vdW-DF3-opt1 run on MgScCu₂Ga₂ (11-20) surface (P-3m1), thickness t = 4.2 Å (remark: doubtful: it includes the strain energy of another functional's geometry) finished: surface formation energy = 1.43 J/m^2
HSE06 run on Sc4Bi2O (I4/mmm), (100) surface, 8.6 Å film (remark: doubtful: it includes the strain energy of another functional's geometry) finished: surface formation energy = 0.90 J/m^2
PBEsol run on Au₄Cu₂Zn₃ (0 1 0) surface (C2/m), thickness t = 3.8 Å finished: surface formation energy = 1.29 J/m^2
MS1 run on AuAg₂In (1 0 0) surface (I-4m2), thickness t = 6.3 Å (remark: doubtful: it includes the strain energy of another functional's geometry) finished: surface formation energy = 0.88 J/m^2
PBEsol run on LaIrGe₂Si (1 0 0) surface (I4mm), thickness t = 6.6 Å finished: surface formation energy = 1.25 J/m^2
PBEsol run on BaMoF₆ (11-20) surface (R-3), thickness t = 15.9 Å finished: surface formation energy = 0.30 J/m^2
PBEsol run on CoPdNi2 (P4/mmm), (110) surface, 3.6 Å film finished: surface formation energy = 2.34 J/m^2
r2SCAN+SOC run on Hf₄TiC₂N₃ (0 1 0) surface (Immm), thickness t = 9.0 Å (remark: doubtful: it includes the strain energy of another functional's geometry) finished: surface formation energy = 1.60 J/m^2
PBEsol run on Rb₂LiRhBr₆ (10-10) surface (P-3m1), thickness t = 12.6 Å finished: surface formation energy = 0.10 J/m^2
LDA run on Sc₃GeS₂ (11-20) surface (P-3m1), thickness t = 5.6 Å (remark: doubtful: it includes the strain energy of another functional's geometry) finished: surface formation energy = 1.54 J/m^2
BEEF-vdW run on Mg₄La₅Al (1 1 0) surface (P4/mmm), thickness t = 5.5 Å (remark: doubtful: it includes the strain energy of another functional's geometry) finished: surface formation energy = 0.90 J/m^2
r²SCAN run on Y₂ScZr₃N₆ (0 1 0) surface (C2/m), thickness t = 9.8 Å finished: surface formation energy = 2.54 J/m^2